Calculated properties

Task: estimate the optB86b-vdW result for Ti₂Ga [Cmcm, orthorhombic].
Answer: density of states within about 0.4 eV of the Fermi level 1.067 states/eV per atom

Task: estimate the LDA result for a Ni dopant on a Fe site in ε-Fe₃Ge (5.56% Ni).
Answer: density of states within about 0.4 eV of the Fermi level 1.018 states/eV per atom, spin polarisation near the Fermi level -29.71 %, net spin moment of the cell 35.16 μB and largest spin moment on one atom 2.104 μB

Q: What does HSE12s give for a Ga dopant on a Sn site (site 2 of 2) in TaSn₂PtSe₈ [P3m1, trigonal] (25% Ga)?
A: The density of states within about 0.4 eV of the Fermi level is 0.272 states/eV per atom.

Q: What does HISS give for a neutral C vacancy in Ca₂Ni₂GaC [Immm, orthorhombic] (24-atom cell)?
A: The density of states within about 0.4 eV of the Fermi level is 0.332 states/eV per atom.

Task: estimate the r²SCAN+rVV10 result for a Zn dopant on a Co site (site 1 of 2) in MnFe₄Co₂ [R3m, rhombohedral] (25% Zn).
Answer: density of states within about 0.4 eV of the Fermi level 0.747 states/eV per atom, spin polarisation near the Fermi level -59.01 %, net spin moment of the cell 34.91 μB and largest spin moment on one atom 3.502 μB

Task: estimate the PBEsol result for a neutral H interstitial defect in ZrV₄Ru₅ [P4/mmm, tetragonal] (40-atom cell).
Answer: density of states within about 0.4 eV of the Fermi level 1.091 states/eV per atom

Q: What does HSE06+D3(BJ) give for Na substituting for Ta (site 2 of 2) in 4Hb-TaS2 [P63/mmc] (1 in 12)?
A: The density of states within about 0.4 eV of the Fermi level is 0.331 states/eV per atom.

Task: estimate the PBEsol result for a Ca dopant on an Y site in LaYGe₃ [C2/c, monoclinic] (1 in 6).
Answer: density of states within about 0.4 eV of the Fermi level 0.512 states/eV per atom

Task: estimate the HSE06 result for Ru₅Rh [R32, rhombohedral].
Answer: density of states within about 0.4 eV of the Fermi level 0.697 states/eV per atom

Q: What does HSE06 give for a neutral Ag-on-Rh antisite in Ca2RhAgN [P4/mmm] (30-atom cell)?
A: The density of states within about 0.4 eV of the Fermi level is 0.307 states/eV per atom.

Q: What does r2SCAN give for a P dopant on a Se site in Y₈CuTe₄Se₃ [R3̄m, rhombohedral] (1 in 6)?
A: The density of states within about 0.4 eV of the Fermi level is 0.451 states/eV per atom.

Q: What does r²SCAN+SOC give for Ca4MgAg5 [P4/mmm]?
A: The density of states within about 0.4 eV of the Fermi level is 0.534 states/eV per atom.

Q: What does r²SCAN+rVV10 give for SrMg₆Ga₂ [P4/mmm, tetragonal]?
A: The density of states within about 0.4 eV of the Fermi level is 0.367 states/eV per atom.

Q: What does PBEsol give for CeIrSn [P-62m]?
A: The density of states within about 0.4 eV of the Fermi level is 3.132 states/eV per atom, the spin polarisation near the Fermi level is 7.89 % and the largest spin moment on one atom is 0.086 μB.

Q: What does r²SCAN+rVV10+SOC give for a neutral Rh vacancy in LaRhAsO [P4/nmm, tetragonal] (32-atom cell)?
A: The density of states within about 0.4 eV of the Fermi level is 0.377 states/eV per atom.

Task: estimate the PBEsol result for a Sn dopant on an In site (next to 2 In and 8 Sb) in In₆AsSb₅ [P4mm, tetragonal] (1 in 12) (remark: doubtful).
Answer: density of states within about 0.4 eV of the Fermi level 0.445 states/eV per atom

Task: estimate the r2SCAN result for a neutral Se antisite on the Pd site in PdBiSe [P3m1, trigonal] (27-atom cell).
Answer: density of states within about 0.4 eV of the Fermi level 0.433 states/eV per atom

Q: What does r²SCAN+rVV10 give for Hf₂Ir₂CoNiAl₂ [P4̄m2, tetragonal]?
A: The density of states within about 0.4 eV of the Fermi level is 0.417 states/eV per atom, the spin polarisation near the Fermi level is 31.33 % and the largest spin moment on one atom is 1.435 μB.

Task: estimate the r2SCAN result for AuCu₅Zn₂ [Pbam, orthorhombic].
Answer: density of states within about 0.4 eV of the Fermi level 0.277 states/eV per atom

Task: estimate the LDA result for AlB2-type ScB₂ [P6/mmm, hexagonal].
Answer: density of states within about 0.4 eV of the Fermi level 0.304 states/eV per atom

Task: estimate the PBEsol result for a neutral Ag antisite on the Te site in Pd₄Ag₃Te [I4/mmm, tetragonal] (32-atom cell).
Answer: density of states within about 0.4 eV of the Fermi level 0.382 states/eV per atom

Q: What does r2SCAN give for Au substituting for Pt (site 2 of 3) in Sc2Pt5Ge [Pbam] (10% Au)?
A: The density of states within about 0.4 eV of the Fermi level is 0.431 states/eV per atom.

Task: estimate the LDA result for neutral interstitial Sn in ordered Sn₀.₃₇₅Ge₀.₅₆₂₅Si₀.₀₆₂₅ [Cm, monoclinic] (32-atom cell).
Answer: density of states within about 0.4 eV of the Fermi level 0.161 states/eV per atom

Task: estimate the r²SCAN+rVV10 result for a neutral Ba vacancy in Ba₄BiP [P4/mmm, tetragonal] (24-atom cell).
Answer: density of states within about 0.4 eV of the Fermi level 0.570 states/eV per atom

Q: What does MS-B86bl give for Cu substituting for Ni in Ir4Ni [R-3m] (1 in 7)?
A: The density of states within about 0.4 eV of the Fermi level is 1.028 states/eV per atom.

Task: estimate the mBEEF result for a neutral Sb antisite on the Pt site (6-fold site) in CaPt₇Sb₂P₂ [I4/mmm, tetragonal] (24-atom cell) (remark: doubtful: the average over energy may be far from the value at the Fermi level itself, and can even change the other way).
Answer: density of states within about 0.4 eV of the Fermi level 0.356 states/eV per atom

Q: What does PBEsol give for a neutral C vacancy (next to 2 Hf, 3 Nb and 1 W) in HfNb₄WC₄ [P1̄, triclinic] (30-atom cell)?
A: The density of states within about 0.4 eV of the Fermi level is 0.438 states/eV per atom.

Q: What does OFR2 give for a neutral C vacancy (next to 4 Nb and 2 Ti) in TiNb₄TaC₆ [P1, triclinic] (36-atom cell)?
A: The density of states within about 0.4 eV of the Fermi level is 0.341 states/eV per atom.

Task: estimate the r²SCAN+SOC result for a Zn dopant on a Sn site in Pd₆AlSn₂ [P6̄2m, hexagonal] (25% Zn).
Answer: density of states within about 0.4 eV of the Fermi level 0.363 states/eV per atom

Q: What does PBEsol give for Zn substituting for Co in TlCoF6 [R-3] (1 in 4)?
A: The density of states within about 0.4 eV of the Fermi level is 0.402 states/eV per atom, the spin polarisation near the Fermi level is -79.15 %, the net spin moment of the cell is 13 μB and the largest spin moment on one atom is 3.140 μB.

Q: What does r2SCAN give for a neutral Pd vacancy in Ba4PtPd2 [I-42d] (28-atom cell)?
A: The density of states within about 0.4 eV of the Fermi level is 0.573 states/eV per atom.

Q: What does PBEsol give for Ti₂TaMoPt₄Al₈ [Fmm2, orthorhombic]?
A: The density of states within about 0.4 eV of the Fermi level is 0.707 states/eV per atom, the highest zone-centre vibration of the computed cell is 347.3 cm⁻¹ and the energy of mixing from TiMoPt2Al4 and TiTaPt2Al4 in the Pmm2 structure is 0.295 meV/atom.